Formula	Symmetry	System	Functional	Result
Mn3PdO8	R-3m	-	G0W0 from HSE06	minimum spin-conserving direct band gap (HSE06+G0W0) 3.53 eV; CBM exchange splitting (G0W0, HSE06 starting point) 0.09 eV; QP energy gap Eg from HSE06-based G0W0 3.44 eV; exchange splitting of the valence band maximum from G0W0 on top of HSE06 0.34 eV
sodium iron arsenide NaFe₄As₄	No. 99	transition: Néel	r²SCAN linear response	Curie-Weiss temperature from linear response -2985 K; magnon bandwidth from linear-response theory 291 meV; spin-wave velocity vsw from linear-response theory 65.3 km s⁻¹
lead mercury sulfide Pb₃Hg₂S₅	No. 63	-	DFT (r2SCAN)	heat of formation -0.5 eV/atom
Li-Ca-Lu-Au compound LiCaLuAu	No. 216	-	DFT (r2SCAN)	cell volume per atom 23 Å3/atom
cesium rubidium mercury fluoride Cs₂RbHgF₅	No. 25	-	DFT (r2SCAN)	magnetic moment per atom 0.0 μB/atom
potassium zinc gallium arsenide K₂Zn₃GaAs₄	No. 21	-	DFT (r2SCAN)	magnetic moment per atom 0.0 μB/atom
yttrium zirconium rhodium antimonide Y₉Zr₄Rh₄Sb₁₃	No. 44	-	DFT-PBEsol	heat of formation -1.1 eV/atom
HfBO	No. 164	-	r²SCAN+rVV10	heat of formation -2.1 eV/atom